Crystal  Symmetry  Theory  G_VRH [GPa]  E_Hill [GPa]  Polycrystalline Poisson's ratio ν (Hill average)
Ge3Ni2Pd4  #38  PET-OMat-S (machine-learned potential)  43.83  120.3  0.373